Task: estimate the r2SCAN+U result for NaMnPdO$_{4}$ in No. 74.
Answer: electron density-of-states effective mass 0.96 mₑ, conduction band effective density of states N$_{c}$ at 300 K 2.4e+19 per cm³, splitting between the lowest CB and the next like-spin CB 0.50 eV, hole effective mass 2.6 mₑ, hole density-of-states effective mass 4.0 mₑ and valence band effective density of states N$_{v}$ at 300 K 2e+20 per cm³